Relaxed structures from a DFT study of interstitial Li at the P core of the 90° Shockley partial in InP (F-43m)

They can include metastable forms and reference structures, such as a clean host or a free molecule. Learned potentials proposed many of the starting structures, and made any amorphous part.

The defect in the dipole's cell (In288LiP288, charge +1), relaxed in r2SCAN:
577
Lattice="20.4103 -20.5032 0.021 22.9027 20.5032 -0.0398 0 0 16.707" pbc="T T T"
P 11.421 -10.663 0.024
P 21.136 -7.264 0.002
P 28.302 -7.267 0.001
In 8.954 -6.359 0.017
In 23.545 -6.404 0
In 30.701 -6.435 0.021
P 30.781 -3.864 0.007
P 37.695 -3.933 0.001
P 8.853 -3.807 0.014
P 23.693 -3.841 -0.004
In 3.965 -2.975 0.006
In 18.929 -2.988 -0.003
In 26.098 -2.969 -0.008
P 19.362 -0.454 -0.009
In 1.109 0.428 0.002
In 8.185 0.408 0.034
P 36.885 2.934 -0.003
P 22.065 2.987 -0.009
P 29.397 2.963 -0.019
In 17.373 3.899 -0.005
In 24.473 3.862 0
P 17.439 6.442 0.005
P 24.599 6.417 -0.011
In 19.827 7.282 -0.002
In 27.008 7.275 0.02
In 34.322 7.262 0
P 12.647 9.789 -0.015
P 19.84 9.832 0.004
P 27.057 9.828 -0.011
In 15.04 10.623 0.032
In 22.231 10.697 -0.006
In 29.473 10.7 0.018
P 22.183 13.252 -0.014
P 29.441 13.256 -0.014
In 17.391 14.022 -0.003
In 24.585 14.11 -0.018
In 19.64 17.492 -0.031
P 3.533 -0.439 0.065
In 31.87 3.779 0.126
P 31.897 6.359 0.059
P 15.006 13.172 0.088
In 14.543 0.593 0.195
In 33.185 -3.094 0.289
P 33.935 -0.621 0.906
In 12.054 0.596 1.462
P 36.007 -0.631 1.744
P 12.755 -3.716 1.928
In 12.677 -6.292 2.03
P 30.055 -0.506 2.011
In 25.383 0.439 1.994
In 40.85 0.448 2.04
P 11.424 3.039 2.012
In 6.755 3.896 2.03
In 13.785 3.941 2.046
In 9.064 7.279 2.028
P 22.842 20.057 2.046
P 17.626 -17.507 2.09
In 20.039 -16.647 2.094
P 19.912 -14.094 2.09
P 27.081 -14.061 2.065
In 15.039 -13.262 2.098
In 22.321 -13.242 2.089
P 15.039 -10.685 2.093
P 22.285 -10.685 2.087
P 29.447 -10.681 2.076
In 31.857 -9.903 2.087
In 10.221 -9.753 2.117
In 17.468 -9.822 2.094
In 24.685 -9.825 2.088
P 31.843 -7.363 2.091
P 17.518 -7.257 2.099
P 24.719 -7.269 2.086
P 10.234 -7.172 2.102
In 19.945 -6.406 2.092
In 27.119 -6.429 2.085
P 27.226 -3.868 2.077
P 5.223 -3.812 2.106
P 20.098 -3.845 2.096
In 36.516 -3.146 2.103
In 22.521 -2.972 2.08
In 29.622 -3.049 2.095
In 7.647 -2.91 2.14
In 15.281 -2.927 2.058
P 15.905 -0.44 2.116
P 22.946 -0.43 2.058
In 4.784 0.432 2.13
In 18.277 0.424 2.107
P 4.391 2.977 2.07
P 18.504 2.981 2.083
P 25.706 2.989 2.066
In 35.551 3.723 2.081
In 28.155 3.821 2.086
In 20.892 3.853 2.085
P 35.514 6.319 2.07
P 21.007 6.41 2.085
P 28.249 6.389 2.082
P 13.84 6.475 2.081
In 16.243 7.261 2.094
In 23.403 7.282 2.086
In 30.678 7.251 2.142
P 16.245 9.807 2.116
P 23.438 9.839 2.081
P 30.71 9.827 2.098
In 18.633 10.661 2.095
In 25.845 10.699 2.082
P 18.586 13.213 2.095
P 25.814 13.258 2.07
In 20.97 14.086 2.077
In 28.228 14.135 2.078
P 20.839 16.641 2.058
In 23.226 17.512 2.05
In 34.224 -6.546 2.222
P 7.237 -0.374 2.252
P 33.038 2.882 2.256
P 34.168 -4.005 2.41
In 32.356 0.412 2.654
P 12.319 -0.417 3.854
In 28.828 0.422 4.037
In 37.089 0.425 3.992
In 11.647 -2.881 4.087
P 26.446 -0.443 4.13
P 39.565 -0.439 4.056
P 14.921 2.973 4.119
P 36.852 2.969 4.149
P 7.875 3.105 4.141
In 39.294 3.84 4.13
In 10.265 3.939 4.111
P 10.255 6.481 4.119
P 24.439 16.647 4.142
In 19.639 17.525 4.134
P 21.229 -17.518 4.18
In 23.63 -16.66 4.183
P 16.28 -14.105 4.178
P 23.505 -14.107 4.178
In 25.901 -13.253 4.172
In 18.703 -13.246 4.178
P 11.425 -10.676 4.194
P 18.678 -10.687 4.176
P 25.853 -10.701 4.174
In 28.249 -9.877 4.169
In 13.84 -9.762 4.171
In 21.093 -9.833 4.176
P 21.14 -7.274 4.174
P 28.248 -7.334 4.174
P 13.863 -7.18 4.151
In 30.66 -6.601 4.187
In 16.314 -6.363 4.182
In 23.544 -6.407 4.171
In 9.033 -6.229 4.193
P 30.643 -4.075 4.167
P 37.704 -3.906 4.205
P 16.432 -3.801 4.189
P 23.685 -3.849 4.166
P 9.068 -3.627 4.198
In 3.939 -2.986 4.184
In 18.899 -2.966 4.178
In 26.089 -2.993 4.162
P 3.538 -0.446 4.174
P 19.362 -0.435 4.234
In 1.135 0.435 4.15
In 14.715 0.401 4.193
In 21.789 0.433 4.177
P 29.36 2.943 4.185
P 22.085 2.986 4.165
In 17.308 3.83 4.162
In 24.497 3.855 4.156
P 17.41 6.389 4.18
P 24.618 6.418 4.165
P 31.885 6.352 4.242
In 19.802 7.249 4.173
In 34.317 7.244 4.162
In 12.651 7.287 4.168
In 27.031 7.286 4.166
P 12.639 9.827 4.174
P 19.829 9.804 4.177
P 27.083 9.851 4.164
In 15.048 10.61 4.211
In 22.221 10.677 4.171
In 29.502 10.744 4.174
P 22.176 13.233 4.164
P 29.511 13.32 4.158
In 17.393 14.041 4.189
In 24.576 14.093 4.157
In 31.852 3.773 4.336
P 15.026 13.151 4.265
In 8.36 0.588 4.38
In 32.929 -3.132 4.489
P 32.255 -0.639 5.13
In 10.845 0.589 5.651
P 30.175 -0.639 5.945
P 36.124 -0.503 6.137
In 40.822 0.432 6.146
In 29.583 -3.135 6.238
In 25.355 0.454 6.244
P 11.43 3.038 6.175
In 20.883 3.839 6.247
In 13.819 3.856 6.222
In 28.122 3.852 6.235
P 13.834 6.413 6.238
P 35.564 6.405 6.248
In 9.065 7.274 6.22
In 23.401 7.269 6.249
P 25.805 13.241 6.244
In 20.971 14.094 6.247
In 28.216 14.113 6.237
P 20.835 16.652 6.225
In 23.223 17.524 6.226
P 22.85 20.073 6.192
P 17.602 -17.518 6.261
In 20.022 -16.661 6.266
P 19.902 -14.104 6.27
P 27.081 -14.067 6.274
In 22.312 -13.252 6.268
In 15.081 -13.218 6.266
P 15.056 -10.654 6.255
P 22.277 -10.694 6.267
P 29.448 -10.682 6.261
In 31.852 -9.881 6.289
In 10.223 -9.757 6.277
In 17.484 -9.812 6.263
In 24.676 -9.833 6.259
P 17.531 -7.254 6.256
P 24.706 -7.278 6.263
P 31.843 -7.339 6.301
P 10.234 -7.175 6.277
In 27.107 -6.457 6.265
In 19.955 -6.405 6.261
In 12.676 -6.294 6.262
P 27.19 -3.901 6.261
P 5.203 -3.841 6.262
P 20.105 -3.85 6.255
P 12.743 -3.713 6.269
In 36.508 -3.053 6.276
In 22.526 -2.981 6.257
In 7.615 -2.917 6.263
In 15.25 -2.911 6.3
P 6.992 -0.432 6.314
P 22.953 -0.441 6.262
In 4.624 0.426 6.296
In 18.118 0.43 6.307
P 4.382 2.983 6.257
P 18.482 2.976 6.255
P 25.688 3 6.252
In 35.644 3.845 6.277
In 6.756 3.887 6.256
P 21.002 6.399 6.259
P 28.239 6.412 6.263
In 16.227 7.243 6.269
In 30.666 7.278 6.293
P 16.241 9.793 6.297
P 23.435 9.826 6.256
P 30.705 9.847 6.267
In 18.631 10.646 6.264
In 25.842 10.684 6.25
P 18.593 13.198 6.266
In 34.235 -6.536 6.368
P 15.659 -0.375 6.416
P 33.222 2.939 6.432
P 34.192 -3.99 6.485
In 33.847 0.46 6.822
P 10.574 -0.435 8.028
In 29.128 0.42 8.179
In 37.364 0.399 8.169
In 25.895 -13.203 8.346
P 25.872 -10.653 8.349
In 13.852 -9.793 8.349
In 28.276 -9.823 8.346
P 13.897 -7.227 8.327
In 16.339 -6.394 8.349
P 16.485 -3.841 8.345
P 23.693 -3.841 8.349
In 18.929 -2.988 8.349
In 26.099 -2.969 8.341
In 11.273 -2.9 8.259
P 19.362 -0.453 8.344
P 39.748 -0.455 8.279
P 26.643 -0.437 8.257
In 21.763 0.437 8.326
P 36.883 2.934 8.342
P 7.932 2.982 8.322
P 22.066 2.987 8.342
P 29.402 2.966 8.292
P 15 3.105 8.334
In 10.293 3.893 8.274
In 17.373 3.899 8.347
In 24.475 3.862 8.329
In 39.3 3.854 8.323
P 10.254 6.441 8.301
In 12.654 7.246 8.325
In 19.826 7.283 8.345
In 27.006 7.276 8.332
In 34.326 7.263 8.336
P 12.647 9.789 8.339
In 22.231 10.697 8.341
In 29.472 10.703 8.348
P 22.183 13.252 8.337
P 29.441 13.258 8.336
In 17.391 14.023 8.349
In 24.585 14.11 8.329
P 24.456 16.664 8.313
In 19.64 17.492 8.322
P 21.218 -17.522 8.356
In 23.617 -16.658 8.361
P 16.28 -14.091 8.361
P 23.51 -14.099 8.356
In 18.704 -13.237 8.361
P 11.422 -10.661 8.372
P 18.675 -10.677 8.357
In 21.092 -9.825 8.355
P 21.136 -7.264 8.355
P 28.302 -7.266 8.355
In 8.955 -6.358 8.366
In 23.546 -6.404 8.353
In 30.701 -6.435 8.378
P 30.781 -3.864 8.365
P 37.694 -3.932 8.353
P 8.853 -3.807 8.367
In 3.965 -2.975 8.359
P 3.533 -0.439 8.419
In 1.109 0.428 8.355
In 8.185 0.408 8.387
P 17.439 6.442 8.356
P 24.598 6.417 8.352
P 31.901 6.358 8.367
P 19.84 9.832 8.356
P 27.057 9.83 8.352
In 15.04 10.622 8.385
P 15.006 13.172 8.441
In 14.543 0.593 8.548
In 31.875 3.778 8.465
In 33.186 -3.096 8.641
P 33.937 -0.622 9.253
In 12.054 0.596 9.816
P 36.007 -0.631 10.096
P 12.755 -3.715 10.281
In 25.378 0.429 10.336
P 17.626 -17.507 10.441
In 20.039 -16.648 10.447
P 19.913 -14.095 10.445
P 27.082 -14.06 10.419
In 22.321 -13.242 10.444
P 15.037 -10.686 10.446
P 22.286 -10.685 10.441
P 29.448 -10.681 10.43
In 31.857 -9.903 10.441
In 17.467 -9.823 10.448
In 24.685 -9.824 10.441
P 31.844 -7.362 10.447
P 24.72 -7.267 10.439
In 19.944 -6.407 10.445
In 27.119 -6.426 10.439
In 12.68 -6.29 10.382
P 27.226 -3.864 10.429
P 20.097 -3.846 10.449
In 22.52 -2.974 10.432
In 29.621 -3.043 10.448
In 15.282 -2.926 10.411
P 30.052 -0.491 10.358
P 22.942 -0.431 10.41
In 40.85 0.448 10.391
P 4.391 2.977 10.423
P 11.424 3.039 10.366
P 18.504 2.981 10.436
P 25.688 2.983 10.412
In 35.565 3.719 10.429
In 28.13 3.774 10.369
In 6.755 3.896 10.384
In 13.785 3.941 10.399
In 20.892 3.852 10.435
P 35.505 6.316 10.418
P 20.997 6.409 10.437
P 28.252 6.386 10.447
P 13.839 6.475 10.434
In 9.064 7.279 10.382
In 16.243 7.261 10.446
In 23.387 7.287 10.431
In 30.713 7.296 10.417
P 23.432 9.843 10.435
P 30.711 9.853 10.444
In 18.632 10.661 10.446
In 25.835 10.713 10.428
P 18.585 13.213 10.447
P 25.811 13.268 10.423
In 20.969 14.086 10.429
In 28.228 14.135 10.429
P 20.839 16.642 10.411
In 23.226 17.512 10.401
P 22.842 20.057 10.399
In 15.037 -13.262 10.451
In 10.231 -9.745 10.462
P 17.517 -7.258 10.452
P 10.235 -7.166 10.454
P 5.223 -3.812 10.459
In 36.517 -3.146 10.456
In 7.648 -2.91 10.493
P 15.905 -0.44 10.469
In 4.784 0.432 10.484
In 18.277 0.424 10.46
P 16.244 9.807 10.469
In 34.225 -6.546 10.576
P 7.237 -0.374 10.605
P 33.052 2.87 10.593
P 34.168 -4.005 10.763
In 32.362 0.4 11.002
P 12.319 -0.417 12.207
In 37.091 0.422 12.345
In 11.647 -2.881 12.441
P 39.567 -0.439 12.409
In 28.823 0.406 12.39
P 21.229 -17.519 12.534
In 23.63 -16.66 12.536
P 16.276 -14.105 12.532
P 23.506 -14.107 12.532
In 25.902 -13.252 12.525
In 18.701 -13.247 12.532
P 11.416 -10.675 12.547
P 18.677 -10.688 12.53
P 25.853 -10.7 12.527
In 28.25 -9.875 12.522
In 13.84 -9.764 12.525
In 21.092 -9.833 12.529
P 21.14 -7.274 12.528
P 28.248 -7.331 12.528
P 13.861 -7.182 12.504
In 30.66 -6.596 12.541
In 16.314 -6.365 12.536
In 23.544 -6.407 12.525
In 9.034 -6.228 12.547
P 30.642 -4.068 12.52
P 16.431 -3.802 12.543
P 23.685 -3.848 12.52
In 3.939 -2.986 12.538
In 18.898 -2.967 12.531
In 26.089 -2.993 12.516
P 3.538 -0.446 12.527
P 26.437 -0.436 12.484
In 1.136 0.434 12.503
In 14.716 0.4 12.546
In 21.787 0.432 12.53
P 14.922 2.972 12.472
P 22.083 2.986 12.518
P 29.368 2.966 12.543
P 36.855 2.968 12.503
P 7.875 3.105 12.494
In 17.308 3.829 12.516
In 39.298 3.839 12.484
In 10.265 3.939 12.464
In 24.493 3.853 12.509
Li 29.426 5.528 12.528
P 17.405 6.388 12.533
P 24.589 6.417 12.518
P 10.256 6.481 12.472
In 34.333 7.25 12.512
In 12.652 7.287 12.522
In 19.796 7.25 12.526
In 26.965 7.333 12.518
P 12.64 9.827 12.528
P 19.826 9.805 12.53
P 27.075 9.878 12.518
In 22.216 10.681 12.524
In 29.503 10.747 12.53
P 22.174 13.236 12.517
P 29.51 13.321 12.512
In 17.394 14.04 12.542
In 24.573 14.099 12.511
P 24.438 16.651 12.495
In 19.64 17.524 12.487
P 37.706 -3.906 12.558
P 9.068 -3.626 12.552
P 19.361 -0.435 12.587
P 31.859 6.344 12.595
In 15.049 10.611 12.565
P 15.027 13.151 12.618
In 8.36 0.588 12.733
In 31.931 3.725 12.703
In 32.93 -3.132 12.842
P 32.256 -0.635 13.482
In 10.845 0.589 14.005
P 30.177 -0.623 14.303
P 36.13 -0.506 14.49
In 40.822 0.432 14.5
P 11.43 3.037 14.528
P 22.851 20.073 14.546
P 17.602 -17.519 14.616
In 20.023 -16.661 14.62
P 19.902 -14.104 14.623
P 27.082 -14.066 14.627
In 22.313 -13.252 14.621
In 15.076 -13.219 14.619
P 15.053 -10.655 14.609
P 22.277 -10.693 14.62
P 29.449 -10.681 14.614
In 31.852 -9.881 14.642
In 10.229 -9.751 14.64
In 17.483 -9.814 14.616
In 24.676 -9.832 14.613
P 17.53 -7.256 14.609
P 24.706 -7.277 14.616
P 10.234 -7.172 14.632
In 27.108 -6.454 14.618
In 19.954 -6.406 14.614
In 12.677 -6.294 14.617
P 20.103 -3.851 14.608
P 27.19 -3.896 14.615
P 5.203 -3.841 14.616
P 12.743 -3.713 14.622
In 29.582 -3.127 14.592
In 36.51 -3.056 14.63
In 22.525 -2.984 14.612
In 7.615 -2.917 14.618
P 22.947 -0.443 14.617
In 25.348 0.443 14.608
P 4.382 2.983 14.611
P 18.482 2.975 14.609
P 25.665 2.993 14.614
In 20.883 3.838 14.604
In 35.66 3.843 14.635
In 6.757 3.887 14.61
In 13.819 3.856 14.575
P 13.834 6.413 14.592
P 20.993 6.399 14.613
P 28.237 6.406 14.602
P 35.552 6.403 14.607
In 16.227 7.243 14.624
In 9.066 7.274 14.574
In 23.386 7.274 14.612
P 23.429 9.83 14.61
P 30.705 9.863 14.628
In 18.631 10.647 14.62
In 25.832 10.697 14.613
P 18.593 13.198 14.62
P 25.802 13.25 14.598
In 20.97 14.094 14.603
In 28.217 14.113 14.595
P 20.835 16.653 14.579
In 23.223 17.524 14.581
P 31.844 -7.338 14.652
In 34.236 -6.534 14.721
In 15.25 -2.911 14.653
P 6.992 -0.432 14.668
In 4.624 0.426 14.65
In 18.118 0.43 14.661
In 28.092 3.804 14.659
In 30.696 7.309 14.714
P 16.24 9.793 14.651
P 34.192 -3.988 14.84
P 15.659 -0.375 14.77
P 33.239 2.933 14.813
In 33.853 0.446 15.181
P 10.574 -0.435 16.382
In 37.366 0.399 16.525
In 11.273 -2.9 16.613
P 39.75 -0.455 16.634
P 26.641 -0.438 16.618
In 29.125 0.418 16.555
In 10.292 3.893 16.628
P 21.218 -17.522 16.71
In 23.617 -16.658 16.714
P 16.278 -14.091 16.712
P 23.51 -14.099 16.709
In 18.703 -13.237 16.712
In 25.895 -13.203 16.699
P 18.675 -10.677 16.71
P 25.872 -10.653 16.702
In 13.851 -9.794 16.706
In 21.091 -9.825 16.709
In 28.276 -9.823 16.699
P 13.896 -7.227 16.681
In 16.338 -6.394 16.703
P 16.485 -3.842 16.699
In 21.762 0.437 16.686
P 7.932 2.982 16.676
P 15 3.105 16.688
In 39.3 3.854 16.679
P 10.254 6.441 16.654
In 12.654 7.246 16.679
P 24.456 16.664 16.669
